Crystal, System, Method, Remark, Ionization energy without geometry relaxation [eV], Adiabatic IE [eV], Vertical electron affinity EA_v [eV], AEA [eV], Vertical electron detachment energy of the anion [eV]
gaseous Nb(CF3)Cl4, name: tetrachloro(trifluoromethyl)niobium, B2GP-PLYP-D3(BJ)//ωB97X-D3(BJ), not checked against measurements, 10.77, 9.01, 2.61, 3.16, 3.58